derived from AMSET without the carriers' screening of phonons (r²SCAN's bands fitted to HSE06's, with spin-orbit coupling), and from the phonons' Boltzmann equation (r²SCAN) run on orthorhombic CdIn2GeN4 (No. 31), temperature: 300 finished: peak figure of merit with holes at 300 K for the calculated lattice = 0.0094
derived from AMSET without the carriers' screening of phonons (r²SCAN's bands fitted to HSE06's, with spin-orbit coupling), and from the phonons' Boltzmann equation (r²SCAN+U) run on triclinic Lu3CuO6 (No. 2) finished: peak figure of merit with holes at 300 K for the calculated lattice = 0.017
derived from AMSET without the carriers' screening of phonons (r²SCAN's bands fitted to HSE06's, with spin-orbit coupling), and from the phonons' Boltzmann equation (r²SCAN+rVV10) run on tetragonal LiCuAl2Te4 (No. 82) finished: peak figure of merit with holes at 300 K for the calculated lattice = 0.0376
derived from AMSET without the carriers' screening of phonons (r²SCAN's bands fitted to HSE06's, with spin-orbit coupling), and from the phonons' Boltzmann equation (r²SCAN+rVV10) run on tetragonal CuBe2GaTe4 (No. 82), temperature: 300 finished: peak figure of merit with holes at 300 K for the calculated lattice = 0.0215
derived from AMSET without the carriers' screening of phonons (r²SCAN's bands fitted to HSE06's, with spin-orbit coupling), and from the phonons' Boltzmann equation (r²SCAN+rVV10) run on tetragonal MgSnP2 (No. 122) finished: peak figure of merit with holes at 300 K for the calculated lattice = 0.0214
derived from AMSET without the carriers' screening of phonons (r²SCAN's bands fitted to HSE06's, with spin-orbit coupling), and from the phonons' Boltzmann equation (r²SCAN+rVV10) run on K2TeSe3 (P21/c) finished: peak figure of merit with holes at 300 K for the calculated lattice = 0.0198
derived from AMSET without the carriers' screening of phonons (r²SCAN's bands fitted to HSE06's, with spin-orbit coupling), and from the phonons' Boltzmann equation (r²SCAN+rVV10) run on orthorhombic MgGeN2 (Pna21) finished: peak figure of merit with holes at 300 K for the calculated lattice = 0.0022
derived from AMSET without the carriers' screening of phonons (r²SCAN's bands fitted to HSE06's, with spin-orbit coupling), and from the phonons' Boltzmann equation (r²SCAN+rVV10) run on tetragonal HgBeTe2 (No. 122) finished: peak figure of merit with holes at 300 K for the calculated lattice = 0.113
derived from AMSET without the carriers' screening of phonons (r²SCAN's bands fitted to HSE06's, with spin-orbit coupling), and from the phonons' Boltzmann equation (r²SCAN) run on tetragonal MgAl2GeN4 (No. 121) finished: peak figure of merit with holes at 300 K for the calculated lattice = 0.0080
derived from AMSET without the carriers' screening of phonons (r²SCAN's bands fitted to HSE06's, with spin-orbit coupling), and from the phonons' Boltzmann equation (r²SCAN+rVV10) run on monoclinic As2Se2S (No. 12) finished: peak figure of merit with holes at 300 K for the calculated lattice = 0.13
derived from AMSET without the carriers' screening of phonons (r²SCAN's bands fitted to HSE06's, with spin-orbit coupling), and from the phonons' Boltzmann equation (r²SCAN) run on tetragonal Cu2CdSiSe4 (No. 121), temperature: 300, bands: hse06, carriers: holes, doping: 19 finished: peak figure of merit with holes at 300 K for the calculated lattice = 0.087
derived from AMSET without the carriers' screening of phonons (r²SCAN's bands fitted to HSE06's, with spin-orbit coupling), and from the phonons' Boltzmann equation (r²SCAN) run on monoclinic Cu2MgSiTeSe3 (No. 8) finished: peak figure of merit with holes at 300 K for the calculated lattice = 0.056
derived from AMSET without the carriers' screening of phonons (r²SCAN's bands fitted to HSE06's, with spin-orbit coupling), and from the phonons' Boltzmann equation (r²SCAN) run on LiCuO (I4/mmm) finished: peak figure of merit with holes at 300 K for the calculated lattice = 0.0133
derived from AMSET without the carriers' screening of phonons (r²SCAN's bands fitted to HSE06's, with spin-orbit coupling), and from the phonons' Boltzmann equation (r²SCAN+rVV10) run on orthorhombic Rb2SnP2 (No. 72) finished: peak figure of merit with holes at 300 K for the calculated lattice = 0.0377
derived from AMSET without the carriers' screening of phonons (r²SCAN's bands fitted to HSE06's, with spin-orbit coupling), and from the phonons' Boltzmann equation (r²SCAN+rVV10) run on chalcopyrite lithium indium telluride (No. 122) finished: peak figure of merit with holes at 300 K for the calculated lattice = 0.0374